Computed values

- rhodium aluminide (Pm-3m, No. 221), dissolved Y, rich limits from the elemental reference phases or the onset of spontaneous vacancy formation, neglecting secondary compound phases: PBEsol on r2SCAN geometries (remark: the same calculation in r2SCAN missed its lab check; this route is in doubt) equilibrium activation energy Q for diffusion via Al vacancies in the Rh-rich limit, measured from its lowest-energy site 1.93 eV, activation energy for Al-vacancy-mediated diffusion at equilibrium under Al-rich conditions, referenced to the most stable site 3.87 eV
- scandium trialuminide (Pm-3m, No. 221), dissolved Be, rich limits from the elemental reference phases or the onset of spontaneous vacancy formation, neglecting secondary compound phases: optB86b-vdW on r2SCAN geometries (remark: the same calculation in r2SCAN missed its lab check) activation energy for Al-vacancy-mediated diffusion at equilibrium under Al-rich conditions, referenced to the most stable site 2.51 eV, equilibrium activation energy Q for diffusion via Al vacancies in the Sc-rich limit, measured from its lowest-energy site 1.87 eV
- purple gold (Fm-3m, No. 225), dissolved Mo, rich limits from the elemental reference phases or the onset of spontaneous vacancy formation, neglecting secondary compound phases: r2SCAN (remark: this method missed its lab check; may not be converged with the cell's size; this route is in doubt) equilibrium activation energy Q for diffusion via Al vacancies in the Au-rich limit, measured from its lowest-energy site 2.18 eV, activation energy for Al-vacancy-mediated diffusion at equilibrium under Al-rich conditions, referenced to the most stable site 3.75 eV